## amorphous InGaZnO₄ surface at a coverage of 6.9 OH per nm², surface Ga atom (bonded to 4 O; 2.0 Å below the surface's top heavy atom; one of 2 alike)
HSE06 ΔSCF on r2SCAN+rVV10 geometries results
remark: its lab check passed, but had no case like this; one small patch, and a learned potential made the glass; the surface is metastable, as it has a lower form; its calibration, in a metal, may not carry over
binding energy Eb of the gallium 2p3/2 level with respect to the vacuum level on a scale anchored to one measured peak: 1122.03 eV